First-principles data

crystal	symmetry	system	functional	result
Ga<sub>4</sub>Al<sub>3</sub>P<sub>3</sub>Sb<sub>4</sub>	R3m	strained +6.75% in shear between [0001] and [1-100]	HISS	theoretical E<sub>g</sub>^dir 0.468 eV; elastic strain energy 14.63 meV atom⁻¹; tangential stress 2.835 GPa
Rb<sub>2</sub>SeF<sub>4</sub>Br<sub>2</sub>	I4/mmm	-	vdW-DF3-opt2	mean atomic volume 25 Å^3/atom